antiferrodistortive TiSrO3, silver on the titanium site (Ag_{Ti}), charge 0, spin 1/2, about C1 symmetry, nucleus: Ag with 6 O at 1.97 to 2.11 Å, part of the defect and with the most spin by PBEsol on HSE06 geometries (remark: transition-metal guests' couplings missed their lab check; this charge is never the stable one; some of the distortion may be the host's own; the orbital term is left out, and may be large) => ¹⁰⁷Ag dipolar hyperfine coupling T (A∥ = a_iso + 2T) -23.6 MHz
α-Al2O3, silver interstitial defect (Ag_{i}), charge +2, spin 1/2, about Ci symmetry, nucleus: Ag with 6 O at 2.07 to 2.18 Å and 2 Al at 2.30 Å, part of the defect and with the most spin by r²SCAN on HSE06 geometries (remark: transition-metal guests' couplings missed their lab check; the orbital term is left out, and may be large) => ¹⁰⁷Ag dipolar hyperfine coupling T (A∥ = a_iso + 2T) 29.8 MHz
rutile GeO2 [P42/mnm], Ag on Ge's site, charge -1, spin 1, about D2h symmetry, nucleus: Ag with 6 O at 2.04 to 2.06 Å, part of the defect and with the most spin by PBEsol on HSE06 geometries (remark: transition-metal guests' couplings missed their lab check; the orbital term is left out, and may be large) => ¹⁰⁷Ag dipolar hyperfine coupling T (A∥ = a_iso + 2T) 2.59 MHz